Simulation summary

F_S adjacent to V_S in the same S plane, free-standing 2H-MoS₂ single layer by dielectric-dependent range-separated hybrid r²SCAN (remark: such values missed their lab check) -> trap level Et − Ev (+/0) 1.10 eV, trap depth Ec − Et (+/0) 1.66 eV, defect level ε(+1/0) with respect to the vacuum level -5.56 eV, trap level Et − Ev (0/-) 2.22 eV, trap depth Ec − Et (0/-) 0.53 eV, defect level ε(0/-1) with respect to the vacuum level -4.43 eV
Janus 2H WSSe monolayer (no substrate) with substitutional Re_W by DFT-HSE06 (remark: such values missed their lab check) -> trap level Et − Ev (+/0) 1.37 eV, trap depth Ec − Et (+/0) 0.87 eV, defect level ε(+1/0) with respect to the vacuum level -4.44 eV